{"formula": "(001) Pt₂Cu surface", "sg": "Cmcm, #63", "case": "3.9 Å thin film", "xc": "r2SCAN", "mean distance to the nearest neighbour [Å]": 2.607, "distance between the film's outermost nuclei [Å]": 1.908, "shortest distance between two atoms [Å]": 2.596}
{"formula": "(110) Nb₂VMo surface", "sg": "F4̄3m, #216", "case": "8.9 Å thin film", "xc": "r2SCAN", "mean distance to the nearest neighbour [Å]": 2.613, "distance between the film's outermost nuclei [Å]": 6.787, "shortest distance between two atoms [Å]": 2.557}
{"formula": "MnPd₄Cu₄", "case": "slab cut parallel to the (110) plane, about 11 Å thick, orientation given in the ordered crystal's axes, with zinc in place of the outermost copper", "xc": "PBEsol", "mean distance to the nearest neighbour [Å]": 2.558, "height between the outermost atoms [Å]": 9.467, "distance from a replaced site to the nearest atom of the rest of the film [Å]": 2.587}
{"formula": "(112̄0) ScHf₃C₂S₂ surface", "sg": "P3m1, #156", "case": "6.7 Å thin film", "xc": "r2SCAN", "mean distance to the nearest neighbour [Å]": 2.275, "distance between the film's outermost nuclei [Å]": 5.593, "shortest distance between two atoms [Å]": 2.143}
{"formula": "(101̄0) Ti₂GaN surface", "sg": "P6₃/mmc, #194", "case": "5.2 Å thin film", "xc": "r2SCAN", "mean distance to the nearest neighbour [Å]": 2.192, "distance between the film's outermost nuclei [Å]": 5.761, "shortest distance between two atoms [Å]": 2.011}
{"formula": "(110) CrCo₅Al₄ surface", "sg": "P4/mmm, #123", "case": "6.0 Å thin film", "xc": "PBEsol", "mean distance to the nearest neighbour [Å]": 2.383, "distance between the film's outermost nuclei [Å]": 4.218, "shortest distance between two atoms [Å]": 2.258}
{"formula": "(110) Mg₂Pd₃Zn surface", "sg": "P4/mmm, #123", "case": "8.4 Å thin film", "xc": "r2SCAN", "mean distance to the nearest neighbour [Å]": 2.643, "distance between the film's outermost nuclei [Å]": 6.679, "shortest distance between two atoms [Å]": 2.562}
{"formula": "(110) B₄CO₄ surface", "sg": "I4̄, #82", "case": "8.1 Å thin film", "xc": "HSE06", "mean distance to the nearest neighbour [Å]": 1.446, "distance between the film's outermost nuclei [Å]": 7.082, "shortest distance between two atoms [Å]": 1.359}
{"formula": "Yb₂Si₂O₇", "case": "slab cut parallel to the (110) plane, around 11 angstroms thick, outermost oxygen swapped out for sulfur", "xc": "PBEsol", "mean distance to the nearest neighbour [Å]": 1.762, "height between the outermost atoms [Å]": 10.67, "distance from a replaced site to the nearest atom of the rest of the film [Å]": 2.141}
{"formula": "VFe2Pt3", "case": "(110) film, about 8 Å thick ({110} on the underlying tetragonal axes), with Os for the outermost Fe", "xc": "PBEsol", "remark": "doubtful", "mean distance to the nearest neighbour [Å]": 2.587, "height between the outermost atoms [Å]": 5.870, "distance from a replaced site to the nearest atom of the rest of the film [Å]": 2.540}
{"formula": "(010) Ca₄PBr₅ surface", "sg": "C2/m, #12", "case": "6.2 Å thin film", "xc": "HSE06", "mean distance to the nearest neighbour [Å]": 2.834, "distance between the film's outermost nuclei [Å]": 6.021, "shortest distance between two atoms [Å]": 2.661}
{"formula": "(001) β-BiFeO₃ surface", "case": "5.4 Å thin film", "xc": "PBEsol", "remark": "not the ground state", "mean distance to the nearest neighbour [Å]": 1.942, "distance between the film's outermost nuclei [Å]": 4.218, "shortest distance between two atoms [Å]": 1.820}